Simulation summary

* N diffusion along the coincidence interface of Mo(110) with N-terminated TiN(111), matched at 14:13 surface cells, rotated by 0.8°, TiN strained by 0.2% and -2.7%: r²SCAN (remark: this method missed its lab check; an idealized interface) interstitial N E$_{m}$ ∥ [$\bar{1}$11] 2.24 eV, interstitial N E$_{m}$ ∥ [1$\bar{1}$2] 2.24 eV